DFT results

Crystal	Space group	Functional	Volume [Å³ per atom]
CaZn4O5	Cmc21	r2SCAN+rVV10	13
CaRh3	C2/m	r2SCAN meta-GGA	17
WB4	P63/mmc	r2SCAN+rVV10	8
Ti2CBi	P63/mmc	r2SCAN meta-GGA	16
Ta2MoTc	Fm-3m	r2SCAN meta-GGA	16
Ca3Ni2Sn3	Cmcm	r2SCAN meta-GGA	23
Sr2La2CoFeO8	Pm	r2SCAN+U	13
SrCu9Sn4	I4/mcm	r2SCAN meta-GGA	16
orthorhombic MgGeN2	Pna21	HSE06 hybrid DFT	12
Co15GeB16	Cm	r2SCAN meta-GGA	8
Sc2Al3	Fdd2	r2SCAN meta-GGA	19
Fe3Ni3Pt2	Pmmm	r2SCAN meta-GGA	12